PBE0-D4//rev-vdW-DF2 run on solid Ti(C8H16O2S)2 (C8H16O2S has SMILES CC(C)([O-])CSCC(C)(C)[O-]), molecular solid, space group: C2/c, formula units per primitive cell: 2 (remark: the same calculation in rev-vdW-DF2 missed its lab check on differences between like compounds) finished: static sublimation energy without vibrational contributions = 118.3 kJ/mol, sublimation enthalpy at 298 K from the static energy with a −2RT correction = 113.4 kJ/mol, DFT-D4 dispersion term in the electronic sublimation energy = 131.1 kJ/mol
r2SCAN-D4//rev-vdW-DF2 run on solid Al(C17H32N3)(Me)2 (C17H32N3 has SMILES CCN(CC)C(=NC1CCCCC1)[N-]C1CCCCC1), molecular solid, space group: C2/c, formula units per primitive cell: 2 (remark: the same calculation in rev-vdW-DF2 missed its lab check on differences between like compounds) finished: static sublimation energy without vibrational contributions = 125.0 kJ/mol, molar enthalpy of sublimation at T = 298 K = 121.6 kJ/mol, DFT-D4 dispersion term in the electronic sublimation energy = 82.1 kJ/mol